Compound	Space group	Method	Result
Tl3Re2OCl10	I4/mmm	r2SCAN+rVV10 shifted to the HSE06 gap	n_∞ 2.26; clamped-ion dielectric permittivity ε(∞) 5.13; n(589 nm) 2.47; birefringence Δn at long wavelengths 0.351; optical birefringence at 589 nm 0.690; photon energy hν at the 1 per micron onset of direct absorption 1.58 eV
C6H6AgBF4N4	Pc, no. 7	r2SCAN+rVV10 shifted to the HSE06 gap	n_∞ 1.69; clamped-ion dielectric permittivity ε(∞) 2.85; n(589 nm) 1.72; birefringence Δn at long wavelengths 0.306; optical birefringence at 589 nm 0.336; Abbe number 30
Ge3MoF9	Cc	r2SCAN+U shifted to the HSE06 gap	n_∞ 1.65; clamped-ion dielectric permittivity ε(∞) 2.73; n(589 nm) 1.69; birefringence Δn at long wavelengths 0.028; optical birefringence at 589 nm 0.032; Abbe number 26
BaHfSe3	P-1, no. 2	r2SCAN+rVV10 shifted to the HSE06 gap	n_∞ 3.09; clamped-ion dielectric permittivity ε(∞) 9.53; n(589 nm) 2.49; birefringence Δn at long wavelengths 0.550; optical birefringence at 589 nm 1.103; photon energy hν at the 1 per micron onset of direct absorption 0.65 eV